Cs$_4$Sn$_2$Br$_3$Cl$_9$ (space group Cmm2) | G0W0 from r²SCAN (with r²SCAN's spin-orbit coupling added) | computed least direct gap by G0W0 with spin-orbit coupling: 4.79 eV | computed excess of the least direct gap over the band gap by G0W0 with spin-orbit coupling: 0.00 eV
Ca$_3$As$_2$O$_6$ (space group P2$_1$/c) | G0W0 from r²SCAN (with r²SCAN's spin-orbit coupling added) | computed least direct gap by G0W0 with spin-orbit coupling: 5.66 eV | computed excess of the least direct gap over the band gap by G0W0 with spin-orbit coupling: 0.00 eV
Zn$_4$Sb$_2$Te$_3$ (space group P222$_1$) | G0W0 from r²SCAN (with r²SCAN's spin-orbit coupling added) | computed least direct gap by G0W0 with spin-orbit coupling: 1.88 eV | computed excess of the least direct gap over the band gap by G0W0 with spin-orbit coupling: 0.18 eV
Pb$_2$CdGeTe$_4$ (space group R-3m) | G0W0 from r²SCAN (with r²SCAN's spin-orbit coupling added) | computed least direct gap by G0W0 with spin-orbit coupling: 0.75 eV | computed excess of the least direct gap over the band gap by G0W0 with spin-orbit coupling: 0.26 eV
RbBa$_2$SiO$_4$F (space group I4/mcm) | G0W0 from r²SCAN (with r²SCAN's spin-orbit coupling added) | computed least direct gap by G0W0 with spin-orbit coupling: 7.43 eV | computed excess of the least direct gap over the band gap by G0W0 with spin-orbit coupling: 0.26 eV
HgGe3Si4As2 (space group C2) | G0W0 from r²SCAN (with r²SCAN's spin-orbit coupling added) | computed least direct gap by G0W0 with spin-orbit coupling: 1.25 eV | computed excess of the least direct gap over the band gap by G0W0 with spin-orbit coupling: 0.24 eV
BAsO$_3$ (space group R3c) | G0W0 from r²SCAN (with r²SCAN's spin-orbit coupling added) | computed least direct gap by G0W0 with spin-orbit coupling: 6.84 eV | computed excess of the least direct gap over the band gap by G0W0 with spin-orbit coupling: 0.00 eV
Ba$_2$HfTiO$_6$ (space group Fm-3m) | G0W0 from r²SCAN (with r²SCAN's spin-orbit coupling added) | computed least direct gap by G0W0 with spin-orbit coupling: 4.32 eV | computed excess of the least direct gap over the band gap by G0W0 with spin-orbit coupling: 0.00 eV